First-principles data

compound  space group  system  theory  remark  net magnetic moment of the simulation cell (spin only) [Bohr magnetons]  largest on-site spin moment [Bohr magnetons]
Si3Ge2Sn  P3m1, #156  arsenic-for-germanium substitution (site 1 of 2), 12.5% As-doped  PBEsol  doubtful  0.258  0.007
MgTiGeO5  Amm2  Au substituting for Mg (site 2 of 2), 1 in 6  r2SCAN  -  1  0.433
GeSi2  P3m1  In substituting for Ge (site 2 of 2), 1 in 8  PBEsol  doubtful  0.001  0.000
GaAlN2  Cm, #8  neutral aluminum self-interstitial, 36 atoms per supercell  optB88-vdW  -  1  0.215
Ga2AlAs3  P3m1  neutral Ga-on-As antisite (next to 1 Al and 3 Ga), 54-atom cell  PBE  doubtful  0.264  0.028
In2GeSiO7  Cm, #8  nitrogen-for-oxygen substitution (site 5 of 5), site fraction 1/21  PBEsol  -  1  0.539
Al2PAs  R3m, #160  neutral arsenic self-interstitial, 28 atoms per supercell  PBEsol  doubtful  0.381  0.055
15R-SiC  R3m  P substituting for Si (site 3 of 5), 1 in 20  HSE06  doubtful  0.250  0.009
Ba2TiMnO6  Fm-3m  Pb substituting for Ba, 1 in 8  PBEsol  not the ground state  12  2.577
Mg2PCl  P-6m2, #187  sulfur-for-chlorine substitution, site fraction 1/8  PBEsol  doubtful  0.326  0.019
Hf3S5Se  P3m1, #156  tantalum-for-hafnium substitution (site 3 of 3), site fraction 1/12  PBEsol  doubtful  0.081  0.046
sodium ferrite (NaFeO2)  C2/m, #12  neutral iron monovacancy, 32 atoms per supercell  SCAN  -  8  3.973